Simulation summary

crystal, space group, functional, result
ordered Ge0.375Si0.625(10-10) slab, P-3m1, r²SCAN+rVV10, work function 4.77 eV
As2Ca2InLiTe, C2/m, HSE06, computed E_g 1.23 eV
O3ScV(01-12) slab, R-3, r²SCAN, E_vac − E_VBM 3.22 eV
K6Na3Al3H4F14, Immm, r²SCAN, net magnetic moment μ 0.00 μB/atom